Calculated properties

Within MACE-MPA-0 (machine-learned potential), PbTi2Zr2Sb (I4mm) (remark: without LO-TO splitting) is found to have an ω_max(Γ) of 241 1/cm.

Within SG4, AlP (aluminum phosphide) (P42/mnm) (ε_biax = -1.5% in the (100) plane) (remark: without LO-TO splitting) is found to have an ω_max(Γ) of 470 1/cm.